Simulation summary

Q: What does HSE06 ΔSCF on r2SCAN+rVV10 geometries give for a surface O atom (bonded to 2 Hf, and to Si of the adsorbate; 1.3 Å below the adsorbate-free surface's top heavy atom) beside reacted SiH2 (turned into H3OSi (with OH from the slab, on O)) on amorphous HfO2 with 6.7 OH per nm² (coverage 0.84 per nm²) (remark: its lab check passed, but had no case like this; one small patch, and a learned potential made the glass; other products may be lower)?
A: The O 1s BE (vs. E_vac of the adsorbate-free surface, one-point calibration to experiment) is 535.76 eV and the E_B(O 1s) − E_B(substrate O 1s) is 1.41 eV.

Task: estimate the r2SCAN ΔSCF on r2SCAN+rVV10 geometries result for an O atom (bonded to C and Al, and to Si of the surface) of intact adsorbed AlMe2(OiPr) on α-cristobalite SiO2(101) with 4.9 F per nm² (coverage 0.61 per nm²) (remark: its lab check passed, but had no case like this).
Answer: O 1s BE (vs. E_vac of the adsorbate-free surface, one-point calibration to experiment) 539.55 eV, E_B(O 1s) − E_B(substrate O 1s) 0.57 eV, initial-state contribution to the O 1s core-level shift relative to the substrate peak 0.76 eV and O 1s final-state shift vs. the substrate line -0.19 eV

Task: estimate the PBEsol ΔSCF on r2SCAN+rVV10 geometries result for a surface O atom (bonded to H and Al, and to Al of the adsorbate; 0.2 Å above the adsorbate-free surface's top heavy atom) beside the adsorbed product of the step O-AlMeCl* + O3 → O-AlCl(CH2-OOOH)* (earlier: AlMe2Cl monomer binds at O-H and loses Me as CH4) on surface-hydroxylated (0001) α-Al2O3 (areal density of bridging OH = 15.3 nm⁻²) (adsorbed at an areal density of 0.73/nm²) (remark: its lab check passed, but had no case like this; the product may have lower forms).
Answer: O 1s BE (vs. E_vac of the adsorbate-free surface, one-point calibration to experiment) 536.65 eV and E_B(O 1s) − E_B(substrate O 1s) 2.31 eV